Simulation summary

DD-r2SCAN gives a substitutional cadmium dopant in C (Fd3̄m) (spin magnetic moments of 2 and 1 μB in charge states 0 and -1, respectively) (remark: such values missed their lab check) a reorganization energy in charge state 0, from the optimized geometry of charge state -1 of 0.12 eV, a Huang-Rhys parameter for charge state 0, from the relaxed geometry of charge state -1 of 2.4, an effective vibrational quantum ħΩ at charge 0 along the generalized coordinate Q between charge states 0 and -1 of 51 meV, a reorganization energy in charge state -1, from the optimized geometry of charge state 0 of 0.13 eV, a Huang-Rhys parameter for charge state -1, from the relaxed geometry of charge state 0 of 2.4 and an effective vibrational quantum ħΩ at charge -1 along the generalized coordinate Q between charge states 0 and -1 of 54 meV.

PBE0-D3(BJ)/SMD//B3LYP-D4 gives the aqueous cleavage of the Si-O bond of Si(OH)3-OPO(OH)2 (a cluster model of phosphosilicate glass) by water (helped by NH3) (3 further explicit waters, etchant at 1 mol/L, associative path) (remark: this method missed its lab check) a Gibbs energy of activation at 25 °C taken as the largest increase from the reactants or any preceding minimum of 52.5 kJ mol⁻¹ and a lg(k/s⁻¹) per bond from Eyring theory at 25 °C and c(etchant) = 1 mol/L of 3.6.